First-principles data

BaSrHgSi (F4̄3m) by r²SCAN+rVV10 (remark: doubtful: it includes the strain energy of another functional's geometry) → formation enthalpy -0.51 eV per atom
HgMg2SeTe2 (C222) by r²SCAN → formation enthalpy -0.77 eV per atom
In₂NbVO₈ (P2) by WC (remark: doubtful: it includes the strain energy of another functional's geometry) → formation enthalpy -2.19 eV per atom
Al₂Ga₂Se₃Te₃ (P2/m) by rev-vdW-DF2 → formation enthalpy -0.42 eV per atom
BaMo₂O₄ (Imma) by LDA (remark: doubtful: it includes the strain energy of another functional's geometry) → formation enthalpy -2.15 eV per atom
CdGeIn₂O₅ (P3m1) by SevenNet-0 (machine-learned potential) (remark: doubtful: it includes the strain energy of another functional's geometry) → formation enthalpy -1.15 eV per atom
Ca3LaNP2 (Immm) by WC (remark: doubtful: it includes the strain energy of another functional's geometry) → formation enthalpy -1.20 eV per atom
Cr₃Sn (Pm3̄n) by r²SCAN → formation enthalpy 0.49 eV per atom